Simulation summary

r2SCAN meta-GGA gives interstitial hydrogen in amorphous gallium zinc oxide (Ga:Zn = 1:2) (EF = E_CBM, μ = ½E(H2)) (remark: a learned potential made the glass; the activation energy is too high, to judge by measurements) a SD over samples of E_f,min + Em,LR, q = +1 of 0.10 eV.